First-principles data

K2HfPoO6 (space group Fm-3m) was studied in DFT-r2SCAN (remark: doubtful), where its orientationally averaged effective hole mass (harmonic average) equals 1.428 m_e.